Computed values

Crystal  Symmetry  System  Theory  Remark  Result
Mg2PdAu4Zn  P4/mmm  neutral Pd-on-Au antisite, 32-atom cell, from the pure elements  AM05  doubtful: it includes the strain energy of another functional's geometry  defect formation energy -0.20 eV
(001) CoLaO3 surface  Pnma, orthorhombic  8.1 Å thick layer  DFT (PBEsol)  doubtful  workfunction 4.96 eV